DFT results

- YZrNi2 (Pmn21): r²SCAN net magnetic moment 0.0 μB per atom
- orthorhombic SrPbSnF6 (Aem2): r²SCAN+rVV10 net magnetic moment 0.0 μB per atom